Crystal; Symmetry; System; Method; Remark; Result
reaction CH3CH2OH* + F* → CH3CH2O* + HF* on Mo(110) precovered with 10.7 F per nm²; -; 1.12 nm² cell; optB88-vdW//rev-vdW-DF2; "the same calculation in rev-vdW-DF2 missed its lab check on clean surfaces' barriers; the layer rearranges into a higher form than its reference, and a lower one may exist; the layer has a lower arrangement that the search missed"; ETS − EIS, with the reactants adsorbed separately as the initial state 0.89 eV
a single Ti adatom on Cu(100); -; -; RPBE; the same calculation in r2SCAN+rVV10 missed its lab check on barriers; "lowest hopping diffusion barrier 0.446 eV; exchange diffusion barrier with a surface atom 0.613 eV"
H-covered Ge(111); -; neutral As atom on Ge's site, 1.25 nm² cell; r2SCAN+rVV10; -; "bond-averaged d(As–host) for As in the surface atomic layer 2.49 angstrom; average As–host bond length for As in the second atomic layer 2.49 angstrom; bond length averaged over all bonds from a third-atomic-layer As atom to the host lattice 2.50 angstrom; mean length of the As atom's bonds to the host (in the fourth atomic layer) 2.50 Å; mean length of the As atom's bonds to the host (in the eighth atomic layer) 2.50 Å; mean length of the As atom's bonds to the host (in the top atomic layer, without that site's H) 2.48 Å"
gaseous CuI2; -; name: copper diiodide; B2GP-PLYP-D3(BJ)//ωB97X-D3(BJ); "not checked against measurements; the double hybrid and the other functionals disagree"; AEA 5.05 eV
wet-etch step in which aqueous OH⁻ breaks the Ge-H bond of SiGe (modeled as the cluster GeH(SiH3)2-H); -; 3 further explicit waters, etchant at 1 mol/L, direct path with no adduct; ωB97M-V/C-PCM//B3LYP-D4; "this method missed its lab check; the change with temperature is unreliable; ωB97M-V's barriers for Ge and SiGe are far above those from measured etch rates"; log10 of the pseudo-first-order Eyring rate constant per bond in s⁻¹ at 80 °C and 1 mol/L etchant -7.4
wurtzite ZnO; -; carbon substituting for oxygen, charge +1, spin 3/2, about C3v symmetry, nucleus: Zn with 4 O at 1.97 Å, 3.24 Å from the atom with the most spin; HSE06 hybrid DFT; "this charge is never the stable one; the isotropic part lacks core polarization"; "principal component of A(⁶⁷Zn) with the smallest absolute value -1.83 MHz; zinc-67 hyperfine interaction along the principal axis of intermediate coupling strength -2.15 MHz; zinc-67 hyperfine interaction along the principal axis of strongest coupling -2.15 MHz"
amorphous Al2O3 with 7.2 OH per 100 Å² of surface; -; "reaction Ru(tmm)(CO)3 → Ru(tmm)(CO)2* + CO (Ru(tmm)(CO)3 = tricarbonyl(trimethylenemethane)ruthenium) at a full inhibitor layer of ethanol (bound by EtOH + OH* → C2H5O* + H2O; 5.4 per nm²), 1.11 nm² cell, gas at 10 Pa"; transition-state theory on optB88-vdW//r2SCAN+rVV10; "not checked against measurements; from a constrained structure, not a true saddle; one patch of a glass that a learned potential made; the slab has a lower form; with estimated vibrations"; log10 of the rate constant from the adsorbed state in s⁻¹ at 250 °C -34.9
Cu_Al at the Σ3 (112)[1-10] STGB in CsCl-type NiAl; -; one solute atom per 0.80 nm²; DFT (PBEsol); not checked against measurements; Rice-Wang change in cleavage work per impurity atom (negative when embrittling), impurity at its minimum-energy site on either cleaved surface 0.25 eV
SrNi2Sb2; I4/mmm; r2SCAN structure; HSE06 hybrid DFT; -; "resistivity–mean free path product for transport along a, constant-λ approximation 15.5 ×10⁻¹⁶ Ω m²; ρ₀λ product along c (constant mean free path approximation) 12.6 ×10⁻¹⁶ Ω m²; ρ×λ figure of merit (constant mean free path, from the isotropic average of the conductivity tensor) 14.4 ×10⁻¹⁶ Ω m²"
gas-phase dissociation CoCp(CO)2⁻ → CoCp(CO)⁻ + CO; -; -; ωB97M-V//ωB97X-D3(BJ); "not checked against measurements; unsure, as CCSD(T) disagrees; the double hybrid and the other functionals disagree; spin-contaminated"; fragmentation energy at 0 K 0.82 eV
reaction RhH(PF3)2(g) + e⁻ → Rh(PF3)2⁺(g) + H(g) + 2e⁻; -; -; r2SCAN-D4//ωB97X-D3(BJ); not checked against measurements; thermochemical onset at 0 K 10.25 eV
a free-standing (100) film of 8 cation layers cut from polar orthorhombic (Pca21) ZrO2; -; polar axis c, in-plane lattice relaxed, with areas as cut, bare; LDA on r2SCAN+rVV10 geometries; "not checked against measurements; the film left that phase as it relaxed, and what it became depends on the search"; "surface excess energy per unit area relative to the parent crystal, averaged over both sides 1.353 J m⁻²; excess energy over the monoclinic bulk crystal (space group P21/c) 311.8 meV per cation; vacuum-level difference ΔE_vac between the two sides (absolute value) 0.00 eV"
glassy Y2Si2O7; -; reaction Si-O + H2O → Si-OH + H-O of one molecule with one Si-O bond, at one 1.57 Å bond picked for a low transition state, with the attacked Si bonded to 4 O, and the leaving O to 1 Si and 1 Y at an angle of 139° to the bond; r2SCAN+rVV10; "not checked against measurements; a learned potential made the glass; other bonds change too; the search is unsure in glasses with a metal; includes a lasting rearrangement of the glass"; energy of the pre-reaction complex relative to the gas-phase molecule and the bare glass -1.13 eV
SiO2 (amorphous, surface OH: 4.1 nm⁻²); -; band of the antisymmetric Si-H stretch of SiH3 bonded to O (one mode per cell) at the reacting site before the step O-H* + O-SiH3* → (O)2SiH2* + H2 (earlier: SiH3(NiPr2) binds at O-H and loses NiPr2 as HNiPr2), 1.5 nm² cell; DFT (PBEsol); one small patch, and a learned potential made the glass; d_avg of the bonds involved in the stretching mode 1.492 angstrom
bare Ge(100), with buckled dimers (p(2×2)); -; "N atom (in F2N; bonded to 2 F, and to Ge of the surface) of reacted NF3 (split into F2N (on Ge) and F (on Ge)), coverage 0.78 per nm²"; HSE06 ΔSCF on r2SCAN+rVV10 geometries; "not checked against measurements; other products may be lower; less sure, as electrons probably drifted into a level that the hole pulls down"; ΔEB(N 1s) relative to N bound to 3 F in NF3(g) -8.07 eV
gaseous PO2(OH); -; name: hydroxodioxophosphorus; ωB97M-V//ωB97X-D3(BJ); not checked against measurements; "ionization energy without geometry relaxation 12.50 eV; adiabatic IE 11.94 eV; EA_v 0.21 eV; AEA 1.30 eV; anion vertical detachment energy 2.63 eV"